Task: estimate the HSE06 result for La replacing Hf complexed with Si replacing Hf in monoclinic hafnium oxide (space group P21/c, #14).
Answer: net spin moment at charge 0 1 μB and net spin moment at charge -1 0 μB